Simulation summary

At the r2SCAN+rVV10 level, V2NiPd5 in I4/mmm (remark: doubtful) shows a calculated band gap of 0.00 eV.
At the DD-r2SCANH level, Ag2Al2STe2Se in C2 shows a calculated band gap of 2.47 eV.
At the r²SCAN level, LaPdSi in P63/mmc shows a calculated band gap of 0.00 eV.
According to BLYP, Ti6Nb3NiPd2 intermetallic in Cmmm has a calculated band gap of 0.00 eV.